According to r2SCAN, MnCo4Te6 in R-3 (-3% biaxial strain in the (0001) plane, other dimensions held) (remark: not the ground state) has a calculated band gap of 0.00 eV.

At the MACE-MPA-0 (machine-learned potential) level, Sc2Pb3O6 in I4/mmm shows a volume of 15.9 Å³/atom.

At the HSE06 level, In8C4S2TeSe in Imm2 shows a density of states within about 0.4 eV of the Fermi level of 0.148 states/eV per atom.

According to r2SCAN, brownmillerite In2Sr2O5 in Ima2 (+1.6% biaxial strain in the (100) plane) has a longest distance from In to its first shell of neighbours of 2.247 Å and a strain normal to the (100) plane of -1.607 %.